First-principles data

LC-ωPBE-D3(BJ)/SMD//B3LYP-D4 with no outer waters run on formation of [TiO(C2H3O2)(OH)3(H2O)]²⁻ from [TiO(OH)4]²⁻ and C2H4O2 in aqueous solution, ligand, in any protonation state: acetate (remark: not checked against measurements, and ωB97M-V/SMD's mean absolute error on binding constants is 8.1 log units) finished: logarithmic equilibrium constant log K at 25 °C = 4.7
optB88-vdW//PBE0-D3(BJ) run on gas-phase reaction Nb(CH3)3Cl2 → Nb(CH2)(CH3)Cl2 + CH4 (remark: the same calculation in ωB97M-V missed its lab check on main-group barriers) finished: activation enthalpy ΔH‡ at 298 K, one step = 137.7 kJ mol⁻¹
HSE06 on r2SCAN geometries run on thallium interstitial in amorphous Si3N4, +1 charge state, Fermi level at the middle of the gap, averaged over supercells using the most stable site in each (remark: not checked against measurements; a learned potential made the glass; the guest binds to a flaw of the glass in some cells; the glass settled further in some cells) finished: solution energy relative to an isolated Tl atom = -0.38 eV
r2SCAN+rVV10 run on initially bare MgO(100) surface at HCl coverage of 5.7 nm⁻², lateral cell area of 1.41 nm² (remark: a rebuilt layer, which a real surface needn't reach) finished: mean QTAIM (Bader) atomic charge in the starting surface, surface Mg subsequently bonded to 1 added Cl = 1.74 e, q_Mg from Bader analysis, averaged over surface Mg with 1 bonded added Cl, after modification = 1.74 e, initial mean bond distance to back-bonded O neighbors, intact bonds, for surface Mg that takes up 1 added Cl = 2.095 Å, mean Mg–O back-bond length after modification, intact back bonds of surface Mg bonded to 1 added Cl = 2.125 Å
RPBE//rev-vdW-DF2 run on the reaction SiH3CH2CHCH2* → SiH2CH2CHCH2* + H* on Ni/Si-terminated NiSi(111) (remark: not checked against measurements) finished: reaction energy E_rxn, non-interacting separate adsorbates = -0.80 eV
r2SCAN+rVV10 run on wurtzite Al0.75Sc0.25N with Y on 16.7% of the cation sites, stress-free, one quasi-random Al28Sc12Y8N48 cell, uniform polarization reversal through the layered hexagonal structure (remark: not checked against measurements) finished: energy barrier to polarisation reversal, ΔEb = 117.6 meV per formula unit, reaction energy of polarization switching, E_final − E_initial, without dopant rearrangement = -1.9 meV per formula unit
TASK run on oxygen vacancy near the a-ZrO2/a-Al2O3 interface, distance to interface 2 = 0.6 Å, in a-ZrO2, nearest neighbors 1 × Al, 3 × Zr (remark: one site in one model; shallow levels aren't counted; a nearby site is lower; a lower state of another sort isn't counted; a lower structure may be missing) finished: stable charge state at the VBM of amorphous ZrO2 = 2 e, q at EF = E_CBM of amorphous ZrO2 = 0.00 e
DFT-r2SCAN run on β-N4Si3, Zr in an interstitial position (Zr_i), lowest-energy state along the hop path (remark: not checked against measurements) finished: relaxation volume at charge +2, Fermi level at the top of the valence band = 5.4 Å3, relaxation volume (charge state +2, electron reservoir at the CBM) = 10.0 Å3
B3LYP-D4/C-PCM with no outer waters run on aqueous species Co(HSO4)(H2O)5⁺, octahedral, quartet, ligand bound by 1 sulfuryl O, protonated at sulfuryl O; ligand, in any protonation state: sulfate finished: bond length from Co to the ligand's sulfuryl O = 2.108 Å, d_min(Co–OH2) = 2.105 Å, d_max(Co–OH2) = 2.186 Å
r2SCAN on r2SCAN+rVV10 geometries run on clean Ru(0001), surface Ru atom (bonded to 9 Ru, and to N of the adsorbate; 0.1 Å above the adsorbate-free surface's top heavy atom; one of 3 alike) beside the adsorbed product of the step NMe2* → NMe* + CH3* (earlier: NMe2 is adsorbed alone), adsorption density 0.99 nm⁻² (remark: the product may have lower forms) finished: Ru Bader charge (ground state) = 0.17 e, Bader charge of Ru with the core hole (hole charge included) = -0.14 e, CLS_max − CLS_min for Ru 3d5/2 over like atoms (initial state) = 0.08 eV
rev-vdW-DF2 run on layer of adsorbed PF3 on β-Mo2N(001) with mixed Mo/N termination, simulation cell of 1.08 nm² in the surface plane (remark: not checked against measurements; a forced packing, past saturation) finished: mean adsorption energy (per adsorbate, negative for favorable adsorption) at a surface density of 6.5 nm⁻² = -0.92 eV
r2SCAN+rVV10 run on gold cluster containing 4 atoms, supported on platinum(111), most stable of the structures adsorbed flat (remark: the program warned about an electronic state) finished: d_min(Au-Au) in the cluster = 2.78 Å, min. distance to a surface platinum atom = 2.69 Å, Q_Bader of the cluster = 0.01 e, cluster net spin magnetic moment from Hirshfeld analysis = 0.0 Bohr magnetons, cluster adhesion energy referenced to the unrelaxed gas-phase cluster in its supported shape (positive means bound) = 7.90 eV
transition-state theory on rev-vdW-DF2//r2SCAN+rVV10 run on amorphous SiO2 with 4.1×10¹⁴ OH/cm², tetrakis(dimethylamido)zirconium adsorbed on a full inhibitor layer of acetic acid (bound by AcOH + OH* → C2H3O2* + H2O; 3.4 per nm²), 1.45 nm² slab cell, gas phase at 10 Pa (remark: not checked against measurements; one patch of a glass that a learned potential made; the slab has a lower form; with estimated vibrations) finished: log10 of the equilibrium fractional coverage of the molecular (non-dissociated) precursor state at 250 °C, ignoring its reactions = -10.8
DFT-PBEsol run on NTi (Fm-3m), open step along [11-2] on the N-terminated (111) surface, for the N atom having 4 neighbors in a 2.53 Å radius, unreconstructed one-layer steps separated by 7.4 Å terraces on vicinal (375), minimum-energy edge termination in PBEsol with chemical potentials halfway between their limits, edge atom with fewest neighbors is N with 3, 1 fewer N per repeat length than bulk and terraces account for finished: displacement u⊥ from the bulk lattice site (normal to the vicinal plane, positive outwards) = -0.10 Å, average bond length change relative to bulk = -3.9 %
PBEsol on HSE06 geometries run on HfO4Zr (Pc), Ti incorporated on the Hf sublattice (Ti_Hf), polar orthorhombic phase, Hf and Zr in alternate (001) planes, charge -2, spin 1, about C1 symmetry, nucleus: Zr with 7 O at 2.05 to 2.34 Å, 3.38 Å from the atom with the most spin finished: spin density integrated over the atom's Voronoi cell = 0.047 electrons
r2SCAN+rVV10 run on rock salt AlN with compensating vacancies on 4.17% of the cation sites and compensating vacancies on 4.17% of the N sites, stress-free, Al46N46 cell finished: mean atomic charge of Al from Bader analysis = 2.54 e, mean atomic charge of N from Bader analysis = -2.54 e